Calculated properties

Within HSE06@PBE, AlN (-0.8% axial strain in the [11-20] direction) is found to have a theoretical band gap of 5.6 eV. In experiments on unstrained AlN (wurtzite, P63mc), the band gap is 6.2 eV (298 K).

tetragonal CdBi2 (I4_122) was studied in PET-MAD-S 1.6 (machine-learned potential), where its energy of formation equals 0.0 eV per atom.